We ran r2SCAN molecular dynamics on the recoil ejection of Ru from the surface of initially bare Ru(0001), then modified (added O: 5.3 per nm²) (kick along the outward normal to the Ru atom, which has 9 Ru-Ru and 2 Ru-O bonds to the surface and lies 1.21 Å below the highest atom, 0.76 nm² cell at 0 K, one trajectory after a recoil of 11.19 eV) and found that its force pulling the Ru back (at 111.2 fs) is 2.44 eV/Å, its force pulling the Ru back (at 144.2 fs) is 0.98 eV/Å and its force pulling the Ru back (at 186.2 fs) is 0.38 eV/Å.